| compound | symmetry | system | method | ΔE vs. the undeformed cell [meV atom⁻¹] | average in-plane stress (σxx + σyy)/2 (tensile > 0) [GPa] |
|---|---|---|---|---|---|
| ordered K₀.₅Li₀.₅NbO₃ | C2, No. 5 | biaxially strained by +0.8% in the (001) plane | PET-MAD-S 1.6 (machine-learned potential) | 1.169 | 1.688 |